Relaxed structures from a DFT study of a Si vacancy near the interface of SiO2 on Si0.5Ge0.5(001) strained to Si

They can include metastable forms and reference structures, such as a clean host or a free molecule. Learned potentials proposed many of the starting structures, and made any amorphous part.

A periodic cell (Ge44H6O69Si88, charge +2), relaxed in r2SCAN:
207
Lattice="10.8886 0 0 0 10.8886 0 0.5626 0.159 30.5215" pbc="T T T"
O 2.854 8.157 0.146
O 8.376 2.66 0.261
Si 4.393 4.139 0.612
Si 1.685 7.075 0.571
Si 3.932 9.315 0.616
Si 1.314 1.21 0.692
Si 7.28 1.53 0.748
Si 7.494 7.328 0.748
Si 9.127 9.09 0.725
Si 9.452 3.773 0.827
Si 2.799 5.387 1.868
Ge 5.617 8.213 1.935
Ge 5.71 2.786 2.041
Si 8.309 5.481 1.998
Ge 0.127 8.221 1.957
Si 2.807 10.863 2.013
Si 8.277 10.806 2.114
Ge 0.117 2.618 2.163
Ge 4.201 6.757 3.295
Ge 4.221 1.376 3.358
Si 1.536 4.068 3.383
Ge 9.71 6.782 3.423
Si 1.481 9.532 3.425
Ge 9.625 1.254 3.537
Si 7.012 4.142 3.462
Si 6.874 9.537 3.472
Si 2.888 2.755 4.795
Ge 0.173 5.377 4.845
Ge 5.552 5.426 4.831
Si 2.873 8.156 4.753
Si 8.297 8.177 4.792
Si 8.324 2.748 4.851
Ge 0.135 10.792 4.931
Ge 5.537 10.885 4.872
Ge 1.548 1.362 6.213
Ge 6.979 1.377 6.247
Si 4.192 4.083 6.238
Si 9.663 4.056 6.247
Ge 1.565 6.784 6.215
Ge 6.969 6.81 6.222
Si 4.153 9.502 6.212
Si 9.59 9.472 6.271
Ge 5.61 2.775 7.643
Si 8.303 5.396 7.622
Ge 11.018 8.138 7.623
Ge 5.569 8.203 7.633
Si 2.839 10.84 7.629
Ge 0.16 2.723 7.659
Si 2.866 5.401 7.677
Si 8.288 10.851 7.675
Ge 4.19 1.374 8.978
Ge 9.638 6.754 9.037
Si 1.484 9.498 9.009
Ge 9.658 1.342 9.08
Si 1.533 4.042 9.068
Si 6.995 4.091 9.064
Ge 4.206 6.815 9.073
Si 6.918 9.536 9.073
Si 2.82 8.221 10.45
Si 8.287 8.166 10.403
Si 2.89 2.684 10.459
Si 8.318 2.738 10.481
Ge 5.608 5.42 10.478
Ge 11.03 5.361 10.456
Ge 11.076 10.829 10.496
Ge 5.489 10.888 10.464
Si 4.207 4.07 11.845
Ge 1.535 6.76 11.838
Si 9.603 9.478 11.804
Ge 1.846 1.072 11.906
Ge 6.917 1.374 11.858
Si 9.724 4 11.888
Ge 6.953 6.86 11.88
Si 3.893 9.764 11.869
Ge 10.967 8.113 13.191
Ge 5.438 8.385 13.184
Si 8.238 10.801 13.174
Ge 0.343 2.576 13.254
Ge 5.588 2.811 13.32
Si 2.921 5.41 13.251
Si 8.356 5.411 13.286
Ge 9.64 1.238 14.489
Si 1.475 9.406 14.535
Si 1.607 4.069 14.648
Ge 4.268 6.866 14.611
Si 6.897 9.555 14.65
Si 7.034 4.149 14.766
Ge 9.642 6.789 14.781
Ge 4.349 1.601 15.009
Si 10.993 10.724 15.836
Si 8.419 2.664 15.946
Si 2.817 8.181 15.957
Ge 11.137 5.381 16.084
Ge 5.843 5.753 16.096
Si 8.242 8.239 16.069
Ge 5.631 10.865 16.208
Si 3.005 3.056 16.279
O 1.095 0.907 16.579
Si 10.093 3.618 17.261
Si 7.363 1.191 17.424
Si 4.273 4.673 17.401
Si 1.833 6.593 17.401
Si 3.962 9.609 17.381
Si 9.453 9.747 17.353
Si 0.807 2.001 17.745
O 2.296 2.686 17.746
Ge 6.958 7.197 17.805
O 3.088 5.676 17.932
O 8.45 10.943 17.892
H 3.044 10.577 18.04
O 5.064 4.015 18.645
H 9.638 4.023 18.599
O 6.842 2.037 18.706
O 1.118 7.226 18.706
O 10.008 8.96 18.671
Si 5.336 8.571 18.916
O 11.214 1.184 19.044
Si 6.361 3.419 19.409
O 7.585 4.489 19.43
O 9.617 6.429 19.468
Si 10.654 7.687 19.458
Si 8.045 6.035 19.69
O 5.939 9.872 19.726
O 4.766 7.533 20.048
Si 10.947 1.249 20.645
O 5.884 3.102 20.893
O 11.07 8.167 20.934
O 9.358 1.201 21.003
O 0.71 2.633 21.122
Si 5.657 10.426 21.24
O 4.66 0.803 21.293
O 7.771 6.343 21.262
O 0.731 10.797 21.269
O 3.291 3.004 21.496
Si 4.579 7.677 21.667
Si 4.734 2.356 21.753
O 7.064 10.916 21.828
O 1.611 4.992 21.887
Si 10.958 9.459 21.91
Si 1.808 3.373 22.046
O 3.052 7.29 22.013
Si 8.616 0.273 22.125
O 4.964 9.206 22.057
O 9.374 9.73 22.139
O 5.539 6.671 22.473
Si 7.035 6.115 22.704
Si 2.342 6.085 22.832
O 7.014 4.553 23.144
O 5.227 2.539 23.283
O 0.802 9.166 23.305
O 1.533 2.829 23.536
O 8.75 0.981 23.56
O 3.486 5.251 23.616
O 1.347 6.691 23.941
O 7.719 6.976 23.887
Si 6.227 3.509 24.119
H 1.985 3.218 24.292
Si 0.678 8.06 24.476
O 10.032 7.747 24.779
Si 8.101 1.209 25.015
O 7.221 2.568 24.972
O 5.362 4.384 25.172
Si 3.93 5.12 25.155
Si 8.596 7.219 25.227
O 7.198 10.799 25.42
O 2.768 4.185 25.804
O 4.032 6.572 25.843
O 1.38 8.605 25.806
O 9.327 1.424 26.045
O 8.73 5.808 26.03
O 7.965 8.361 26.195
O 5.443 8.827 26.194
Si 6.887 9.551 26.414
H 2.825 10.611 26.369
O 0.776 2.667 26.654
Si 4.553 7.668 26.915
Si 2.161 9.439 26.947
Si 2.049 3.551 27.103
Si 10.174 2.228 27.151
O 9.388 3.608 27.506
Si 8.984 5.183 27.5
O 3.275 8.416 27.576
O 3.132 2.612 27.849
O 5.292 4.169 27.923
O 6.916 10.168 27.923
O 5.433 6.852 28.02
O 1.635 4.77 28.075
O 1.11 9.945 28.078
O 10.192 6.037 28.204
O 5.407 1.467 28.253
O 10.373 1.191 28.395
O 7.619 5.344 28.35
Si 4.583 2.831 28.514
Si 6.034 5.46 28.59
Si 6.169 0.235 28.985
Si 0.597 5.53 29.04
Si 11.026 10.756 29.075
O 9.903 9.736 29.679
O 1.421 6.72 29.772
H 7.758 7.247 29.842
O 5.101 10.229 29.824
O 7.26 0.904 29.973
O 4.431 3.128 30.108
O 10.935 4.473 30.129
H 2.453 2.248 30.2
O 5.757 5.394 30.202
O 0.934 0.297 30.419

A periodic cell (Ge44H6O69Si88, charge -2), relaxed in r2SCAN:
207
Lattice="10.8886 0 0 0 10.8886 0 0.5626 0.159 30.5215" pbc="T T T"
O 2.825 8.177 0.134
O 8.339 2.682 0.251
Si 1.66 7.099 0.609
Si 3.897 9.338 0.639
Si 1.283 1.272 0.73
Si 4.372 4.158 0.656
Si 7.248 1.558 0.785
Si 7.467 7.375 0.774
Si 9.113 9.126 0.768
Si 9.409 3.795 0.852
Si 2.767 5.408 1.886
Si 2.777 0.016 2.013
Si 8.28 5.515 2.003
Ge 0.109 8.248 1.985
Ge 5.58 8.248 1.959
Ge 5.687 2.813 2.076
Si 8.243 10.839 2.14
Ge 0.048 2.641 2.204
Ge 4.163 6.788 3.333
Ge 4.176 1.408 3.387
Si 1.493 4.096 3.413
Ge 9.676 6.807 3.446
Si 1.453 9.585 3.447
Si 6.989 4.184 3.492
Si 6.835 9.574 3.505
Ge 9.562 1.285 3.604
Si 2.844 2.784 4.819
Si 2.832 8.209 4.768
Si 8.266 8.211 4.81
Ge 5.491 0.031 4.9
Si 8.258 2.786 4.903
Ge 0.139 5.417 4.874
Ge 5.52 5.454 4.852
Ge 0.11 10.835 4.96
Ge 6.935 6.848 6.245
Ge 1.524 6.857 6.24
Ge 1.509 1.409 6.269
Ge 6.883 1.424 6.31
Si 4.156 4.109 6.262
Si 9.635 4.079 6.282
Si 4.107 9.545 6.257
Si 9.563 9.505 6.29
Si 8.265 5.422 7.632
Ge 5.471 2.78 7.746
Ge 11.005 2.767 7.716
Si 2.835 5.46 7.652
Ge 5.538 8.241 7.658
Ge 11.002 8.22 7.68
Si 2.787 10.875 7.691
Si 8.255 10.898 7.663
Ge 9.6 6.797 9.038
Ge 9.647 1.292 9.109
Si 1.555 4.107 9.071
Si 6.955 4.104 9.073
Ge 4.17 6.838 9.087
Si 1.409 9.616 9.125
Si 6.901 9.589 9.071
Ge 4.002 1.427 9.167
Ge 11.017 5.411 10.43
Si 8.279 8.213 10.409
Ge 5.497 0.059 10.468
Si 8.313 2.749 10.454
Ge 5.58 5.426 10.486
Si 2.801 8.261 10.455
Ge 0.303 0.218 10.688
Si 2.576 2.722 10.675
Si 9.646 9.547 11.727
Si 9.832 3.913 11.835
Si 4.17 4.055 11.818
Ge 6.926 1.41 11.888
Ge 1.535 6.786 11.851
Ge 7.016 6.815 11.859
Si 4.044 9.696 11.859
Ge 0.762 2.341 12.852
Si 8.283 10.807 13.149
Si 8.436 5.332 13.232
Si 2.947 5.421 13.242
Ge 10.943 8.151 13.172
Ge 5.548 8.313 13.179
Ge 2.599 0.252 13.326
Ge 5.534 2.806 13.349
Ge 9.812 1.258 14.323
Si 1.67 3.956 14.538
Ge 4.298 6.86 14.603
Si 1.456 9.42 14.561
Si 6.954 9.55 14.636
Si 7.068 4.11 14.681
Ge 9.68 6.746 14.706
Ge 4.19 1.393 14.842
Si 8.475 2.596 15.819
Si 10.934 10.7 15.839
Ge 0.31 5.31 15.97
Si 2.825 8.155 15.95
Si 8.295 8.207 16.041
Ge 5.863 5.681 16.07
Si 3.074 3.008 16.217
Ge 5.66 10.879 16.158
O 1.09 0.843 16.589
Si 10.095 3.594 17.158
Si 7.386 1.158 17.342
Si 4.278 4.604 17.342
Si 1.866 6.535 17.334
Si 4.005 9.597 17.334
Si 9.454 9.738 17.335
Si 0.814 2.003 17.678
O 2.303 2.66 17.693
Ge 6.965 7.167 17.746
O 3.122 5.642 17.911
O 8.432 10.906 17.917
H 3.109 10.548 18.053
H 9.622 4.013 18.491
O 6.897 2.051 18.633
O 5.069 4.008 18.648
O 1.11 7.144 18.655
O 10.014 8.942 18.677
Si 5.359 8.537 18.86
O 11.233 1.243 19.041
Si 6.383 3.402 19.348
Si 10.666 7.645 19.398
O 7.594 4.479 19.473
O 9.621 6.399 19.486
Si 8.031 6.044 19.64
O 5.96 9.823 19.733
O 4.772 7.522 20.037
Si 10.94 1.242 20.612
O 5.911 3.035 20.844
O 11.105 8.123 20.892
O 9.35 1.183 20.994
O 0.688 2.593 21.206
O 7.761 6.372 21.239
Si 5.655 10.392 21.215
O 0.714 10.774 21.23
O 4.648 0.765 21.29
O 3.297 2.983 21.464
Si 4.579 7.665 21.635
Si 4.747 2.331 21.695
Si 10.948 9.421 21.835
O 7.046 10.899 21.848
O 1.612 4.959 21.908
O 3.053 7.272 22.008
Si 8.612 0.233 22.088
Si 1.828 3.34 22.052
O 4.955 9.189 22.063
O 9.359 9.684 22.072
O 5.525 6.664 22.479
Si 7.033 6.127 22.663
Si 2.341 6.074 22.823
O 7.014 4.563 23.118
O 5.219 2.542 23.238
O 0.768 9.153 23.26
O 8.776 0.903 23.548
O 1.62 2.811 23.566
O 3.48 5.248 23.627
O 1.337 6.688 23.928
O 7.709 6.974 23.877
Si 6.224 3.505 24.067
H 2.071 3.239 24.299
Si 0.663 8.063 24.44
O 10.024 7.746 24.78
O 7.235 2.557 24.898
Si 8.113 1.2 24.98
O 5.365 4.357 25.15
Si 3.946 5.119 25.157
Si 8.578 7.226 25.215
O 7.194 10.815 25.432
O 2.777 4.213 25.833
O 4.072 6.577 25.827
O 1.378 8.631 25.756
O 9.337 1.454 26.005
O 8.711 5.823 26.03
O 7.951 8.377 26.18
O 5.433 8.85 26.218
Si 6.88 9.571 26.433
H 2.818 10.612 26.384
O 0.77 2.701 26.66
Si 4.548 7.674 26.922
Si 2.132 9.438 26.936
Si 10.165 2.245 27.14
Si 2.045 3.578 27.129
O 9.362 3.619 27.481
Si 8.97 5.198 27.505
O 3.241 8.399 27.549
O 3.124 2.629 27.861
O 5.282 4.181 27.922
O 6.911 10.192 27.934
O 5.421 6.86 28.026
O 1.058 9.938 28.04
O 1.624 4.794 28.093
O 10.188 6.044 28.189
O 5.389 1.475 28.25
O 7.603 5.359 28.345
O 10.35 1.191 28.359
Si 4.578 2.843 28.538
Si 6.019 5.468 28.615
Si 6.149 0.249 29.013
Si 0.576 5.544 29.073
Si 11.017 10.774 29.076
O 9.9 9.779 29.705
O 1.389 6.739 29.791
O 5.072 10.23 29.812
H 7.73 7.314 29.86
O 7.229 0.933 29.987
O 4.436 3.145 30.118
O 10.886 4.471 30.117
O 5.738 5.402 30.21
O 0.991 0.359 30.345
H 2.405 2.375 30.282

A periodic cell (Ge44H6O69Si88, charge -4), relaxed in r2SCAN:
207
Lattice="10.8886 0 0 0 10.8886 0 0.5626 0.159 30.5215" pbc="T T T"
O 2.843 8.176 0.109
O 8.363 2.673 0.231
Si 1.678 7.107 0.618
Si 1.324 1.283 0.737
Si 4.378 4.149 0.668
Si 3.909 9.331 0.651
Si 7.267 1.564 0.794
Si 7.49 7.379 0.791
Si 9.116 9.125 0.767
Si 9.417 3.785 0.872
Si 2.771 5.399 1.873
Si 8.288 5.498 1.999
Ge 5.594 8.246 1.96
Ge 0.111 8.252 1.978
Si 2.795 10.894 2.011
Ge 5.702 2.812 2.076
Si 8.254 10.829 2.129
Ge 0.073 2.632 2.197
Ge 4.175 6.774 3.325
Ge 4.195 1.396 3.39
Si 1.514 4.083 3.407
Ge 9.685 6.8 3.44
Si 1.47 9.572 3.438
Si 7.011 4.174 3.49
Si 6.855 9.567 3.502
Ge 9.573 1.281 3.589
Si 2.856 2.774 4.81
Ge 5.532 5.435 4.848
Si 2.848 8.197 4.753
Si 8.282 8.207 4.797
Si 8.281 2.788 4.885
Ge 0.154 5.406 4.865
Ge 0.124 10.825 4.944
Ge 5.517 10.904 4.901
Ge 1.547 6.84 6.234
Ge 6.951 6.839 6.237
Si 4.124 9.523 6.245
Ge 1.524 1.394 6.264
Ge 6.93 1.412 6.299
Si 4.165 4.088 6.26
Si 9.646 4.073 6.277
Si 9.585 9.493 6.281
Si 8.271 5.414 7.631
Ge 5.503 2.752 7.719
Ge 11.011 2.754 7.708
Si 2.827 5.416 7.656
Ge 5.548 8.218 7.659
Ge 11.027 8.212 7.663
Si 2.809 10.85 7.672
Si 8.287 10.885 7.667
Ge 9.617 6.799 9.025
Ge 9.681 1.283 9.131
Ge 4.029 1.418 9.124
Si 1.561 4.058 9.094
Si 6.955 4.087 9.066
Ge 4.176 6.793 9.075
Si 1.434 9.598 9.117
Si 6.92 9.575 9.066
Ge 11.008 5.393 10.419
Si 2.821 8.226 10.436
Si 8.3 8.216 10.412
Ge 5.498 10.919 10.447
Si 8.311 2.743 10.452
Ge 5.559 5.38 10.501
Ge 0.403 0.248 10.703
Si 2.525 2.586 10.665
Si 9.681 9.567 11.718
Si 4.11 3.988 11.795
Ge 1.527 6.772 11.836
Ge 7.004 6.815 11.845
Si 4.073 9.635 11.849
Ge 6.914 1.397 11.875
Si 9.746 3.981 11.853
Ge 0.593 2.485 12.883
Si 8.291 10.811 13.141
Ge 2.596 0.227 13.192
Si 2.917 5.388 13.23
Si 8.372 5.365 13.232
Ge 10.95 8.149 13.171
Ge 5.564 8.293 13.157
Ge 5.501 2.778 13.343
Ge 9.78 1.286 14.349
Si 1.488 9.431 14.527
Si 1.596 3.995 14.57
Ge 4.281 6.85 14.574
Si 6.943 9.556 14.621
Si 7.03 4.104 14.67
Ge 9.662 6.754 14.699
Ge 4.142 1.345 14.807
Si 8.429 2.605 15.84
Si 10.947 10.696 15.806
Si 2.811 8.14 15.941
Ge 11.17 5.356 16.02
Si 8.281 8.216 16.026
Ge 5.833 5.675 16.06
Si 3.043 2.99 16.176
Ge 5.66 10.895 16.152
O 1.085 0.806 16.625
Si 10.077 3.595 17.158
Si 4.251 4.583 17.317
Si 4.008 9.588 17.314
Si 9.458 9.737 17.307
Si 7.381 1.15 17.356
Si 1.862 6.539 17.356
Si 0.804 2.004 17.662
O 2.293 2.657 17.68
Ge 6.953 7.164 17.724
O 3.102 5.612 17.927
O 8.458 10.915 17.922
H 3.116 10.522 18.062
H 9.633 3.964 18.52
O 5.053 3.971 18.621
O 6.894 2.018 18.681
O 1.141 7.155 18.706
O 10.025 8.94 18.66
Si 5.362 8.536 18.842
O 11.236 1.278 19.057
Si 6.369 3.393 19.334
Si 10.665 7.646 19.39
O 7.576 4.478 19.465
O 9.618 6.399 19.48
Si 8.022 6.045 19.615
O 5.963 9.819 19.737
O 4.78 7.525 20.039
Si 10.926 1.253 20.615
O 5.888 3.066 20.846
O 11.07 8.124 20.903
O 9.335 1.188 20.994
O 7.762 6.362 21.231
Si 5.649 10.395 21.206
O 0.694 10.78 21.233
O 4.646 0.774 21.286
O 0.663 2.592 21.252
O 3.28 2.976 21.488
Si 4.586 7.671 21.629
Si 4.741 2.338 21.693
Si 10.931 9.425 21.835
O 1.606 4.961 21.923
O 7.034 10.905 21.86
O 3.059 7.273 22.008
Si 8.599 0.243 22.09
Si 1.815 3.341 22.076
O 4.944 9.199 22.065
O 9.346 9.695 22.094
O 5.533 6.681 22.488
Si 7.04 6.13 22.654
Si 2.346 6.08 22.824
O 7.012 4.567 23.123
O 5.221 2.542 23.238
O 0.766 9.161 23.256
O 8.769 0.926 23.545
O 1.616 2.828 23.597
O 3.485 5.252 23.627
O 1.348 6.699 23.931
O 7.728 6.971 23.869
Si 6.222 3.507 24.069
H 2.065 3.269 24.325
Si 0.671 8.075 24.439
O 10.033 7.753 24.781
O 7.231 2.563 24.906
Si 8.118 1.21 24.986
O 5.361 4.356 25.15
Si 3.948 5.129 25.159
Si 8.589 7.226 25.213
O 7.208 10.817 25.433
O 1.391 8.647 25.749
O 2.77 4.239 25.837
O 4.087 6.592 25.814
O 9.351 1.467 25.997
O 8.726 5.825 26.026
O 7.959 8.379 26.173
O 5.446 8.855 26.221
Si 6.893 9.576 26.443
H 2.852 10.607 26.369
O 0.783 2.71 26.659
Si 4.563 7.676 26.925
Si 2.151 9.448 26.934
Si 10.178 2.251 27.142
Si 2.057 3.586 27.14
O 9.371 3.624 27.469
Si 8.988 5.205 27.508
O 3.252 8.399 27.54
O 3.152 2.633 27.837
O 5.31 4.176 27.913
O 6.93 10.196 27.937
O 5.433 6.851 28.016
O 1.081 9.964 28.024
O 1.637 4.789 28.112
O 5.4 1.463 28.233
O 10.216 6.046 28.172
O 10.362 1.192 28.348
O 7.618 5.368 28.335
Si 4.602 2.838 28.534
Si 6.034 5.463 28.624
Si 6.162 0.25 29.026
Si 0.588 5.55 29.092
Si 11.039 10.784 29.084
O 9.931 9.78 29.694
O 1.406 6.749 29.785
O 5.088 10.225 29.813
H 7.727 7.308 29.88
O 7.24 0.956 29.978
O 4.463 3.138 30.107
O 10.878 4.482 30.119
O 5.746 5.394 30.209
O 1.023 0.383 30.33
H 2.435 2.381 30.276

A periodic cell (Ge44H6O69Si88, charge +1, net moment 1 μB), relaxed in HSE06:
207
Lattice="10.8886 0 0 0 10.8886 0 0.5626 0.159 30.5215" pbc="T T T"
O 2.874 8.144 0.156
O 8.381 2.661 0.277
Si 4.405 4.149 0.629
Si 1.702 7.07 0.595
Si 3.942 9.305 0.641
Si 1.332 1.2 0.71
Si 9.148 9.094 0.75
Si 7.287 1.532 0.77
Si 7.518 7.332 0.778
Si 9.453 3.771 0.854
Si 2.814 5.391 1.877
Ge 5.633 8.215 1.945
Ge 5.719 2.788 2.048
Si 8.319 5.479 2.016
Ge 0.144 8.217 1.968
Si 2.811 10.845 2.027
Si 8.285 10.808 2.118
Ge 0.13 2.616 2.167
Ge 4.214 6.759 3.309
Ge 4.224 1.376 3.364
Si 1.551 4.067 3.391
Ge 9.722 6.78 3.436
Si 1.491 9.524 3.448
Ge 9.638 1.25 3.549
Si 7.022 4.142 3.479
Si 6.887 9.542 3.482
Si 8.338 2.749 4.845
Si 2.899 2.758 4.793
Ge 0.183 5.373 4.845
Ge 5.559 5.426 4.828
Si 2.883 8.152 4.754
Si 8.308 8.182 4.79
Ge 0.145 10.791 4.934
Ge 5.545 10.887 4.873
Ge 1.559 1.365 6.216
Ge 6.997 1.377 6.246
Si 4.203 4.086 6.239
Ge 1.578 6.777 6.221
Ge 6.982 6.808 6.219
Si 4.159 9.501 6.212
Si 9.672 4.052 6.253
Si 9.604 9.467 6.272
Ge 5.624 2.784 7.625
Si 8.311 5.394 7.615
Ge 11.022 8.13 7.616
Ge 5.58 8.203 7.622
Si 2.847 10.839 7.62
Ge 0.172 2.726 7.656
Si 2.874 5.396 7.672
Si 8.308 10.848 7.667
Ge 4.216 1.374 8.954
Ge 9.647 6.743 9.04
Si 1.49 9.493 8.998
Ge 9.674 1.339 9.082
Si 1.549 4.035 9.075
Si 7.006 4.09 9.062
Ge 4.211 6.817 9.065
Si 6.946 9.525 9.051
Si 2.904 2.667 10.445
Si 2.828 8.23 10.438
Si 8.29 8.156 10.399
Ge 5.522 10.886 10.417
Si 8.331 2.741 10.471
Ge 5.608 5.421 10.464
Ge 11.042 5.357 10.459
Ge 0.192 10.811 10.489
Ge 6.932 1.364 11.84
Si 4.199 4.072 11.828
Ge 1.538 6.776 11.84
Si 9.604 9.467 11.801
Si 3.916 9.814 11.803
Ge 1.896 1.019 11.888
Si 9.738 3.982 11.89
Ge 6.94 6.864 11.879
Ge 0.364 2.532 13.24
Si 2.918 5.409 13.243
Ge 10.949 8.107 13.202
Ge 5.408 8.411 13.165
Si 8.236 10.79 13.161
Ge 5.593 2.813 13.283
Si 8.342 5.392 13.276
Ge 9.639 1.218 14.487
Si 1.598 4.057 14.625
Ge 4.246 6.884 14.599
Si 1.422 9.418 14.572
Si 6.892 9.546 14.636
Si 7.017 4.143 14.76
Ge 9.62 6.772 14.761
Ge 4.402 1.649 15.032
Si 8.406 2.651 15.925
Si 10.948 10.715 15.882
Si 2.783 8.174 15.962
Ge 11.128 5.372 16.059
Ge 5.827 5.765 16.08
Si 8.235 8.239 16.063
Ge 5.626 10.846 16.201
Si 2.983 3.069 16.272
O 1.078 0.891 16.601
Si 10.076 3.612 17.231
Si 7.347 1.189 17.412
Si 4.254 4.682 17.38
Si 1.815 6.586 17.388
Si 3.949 9.598 17.373
Si 9.424 9.75 17.364
Si 0.79 2.008 17.738
O 2.277 2.687 17.732
Ge 6.946 7.194 17.797
O 3.066 5.671 17.927
O 8.403 10.93 17.906
H 3.049 10.576 18.039
O 5.051 4.027 18.622
H 9.607 4.03 18.56
O 6.816 2.05 18.68
O 1.081 7.214 18.687
O 9.958 8.938 18.677
Si 5.324 8.564 18.911
O 11.204 1.23 19.064
Si 6.336 3.422 19.39
O 7.563 4.484 19.439
Si 10.628 7.675 19.448
O 9.599 6.413 19.483
Si 8.025 6.03 19.688
O 5.918 9.863 19.73
O 4.753 7.535 20.051
Si 10.929 1.256 20.657
O 5.843 3.098 20.867
O 11.059 8.166 20.918
O 9.342 1.196 21.016
O 0.681 2.626 21.179
Si 5.643 10.415 21.238
O 4.651 0.793 21.295
O 7.755 6.336 21.262
O 0.714 10.795 21.256
O 3.265 2.979 21.517
Si 4.716 2.346 21.746
Si 4.57 7.675 21.665
O 7.052 10.893 21.828
O 1.603 4.979 21.918
Si 10.946 9.454 21.891
O 3.05 7.274 22.012
Si 8.602 0.257 22.126
Si 1.793 3.362 22.081
O 4.943 9.204 22.059
O 9.365 9.721 22.128
O 5.539 6.686 22.478
Si 7.029 6.117 22.705
Si 2.337 6.084 22.844
O 6.99 4.556 23.145
O 5.228 2.53 23.266
O 0.793 9.168 23.284
O 8.736 0.951 23.564
O 1.535 2.828 23.576
O 3.479 5.258 23.633
O 1.342 6.705 23.941
O 7.723 6.962 23.892
Si 6.214 3.5 24.111
H 1.97 3.237 24.328
Si 0.671 8.075 24.466
O 10.027 7.765 24.768
Si 8.099 1.209 25.018
O 7.218 2.562 24.951
O 5.34 4.351 25.17
Si 3.926 5.116 25.168
Si 8.6 7.227 25.228
O 7.197 10.809 25.448
O 2.75 4.207 25.822
O 4.061 6.567 25.843
O 1.374 8.633 25.786
O 9.334 1.447 26.029
O 8.756 5.826 26.037
O 7.965 8.373 26.186
O 5.449 8.826 26.219
Si 6.888 9.557 26.437
H 2.836 10.611 26.376
O 0.782 2.672 26.677
Si 4.557 7.662 26.927
Si 2.157 9.442 26.943
Si 2.054 3.557 27.126
Si 10.175 2.232 27.154
O 9.389 3.614 27.498
Si 9 5.192 27.506
O 3.262 8.403 27.556
O 3.155 2.626 27.845
O 5.327 4.16 27.933
O 6.913 10.171 27.941
O 5.425 6.841 28.03
O 1.642 4.76 28.108
O 1.103 9.946 28.065
O 10.214 6.031 28.207
O 5.406 1.464 28.281
O 7.631 5.369 28.34
O 10.364 1.176 28.376
Si 4.598 2.837 28.531
Si 6.048 5.459 28.603
Si 6.172 0.236 29.015
Si 0.605 5.528 29.069
Si 11.028 10.755 29.077
O 9.921 9.736 29.697
O 1.433 6.711 29.795
O 5.111 10.228 29.849
H 7.787 7.246 29.873
O 7.264 0.911 29.988
O 4.429 3.155 30.112
O 10.921 4.481 30.145
H 2.511 2.227 30.235
O 5.779 5.39 30.209
O 0.952 0.316 30.397
